r2SCAN-D4/SMD//B3LYP-D4 predicts that Si-H bond cleavage in Si(GeH₃)₂(SiH₃)-H (SiGe cluster model) by aqueous HF (associative attack at 1 molar etchant, with 3 more water molecules included explicitly) (remark: this method missed its lab check; the change with temperature is unreliable) has a log10 of the Eyring rate per bond in s⁻¹ (80 °C, 1 mol/L of etchant) of -0.5.
r2SCAN-D4/SMD//B3LYP-D4 gives the aqueous cleavage of the Si-Si bond of SiH2(OH)-SiH2SiH3 (a cluster model of silicon) by F⁻ (3 further explicit waters, etchant at 1 mol/L, associative path) (remark: this method missed its lab check; the change with temperature is unreliable) a log10 of the Eyring rate per bond in s⁻¹ (80 °C, 1 mol/L of etchant) of 4.5.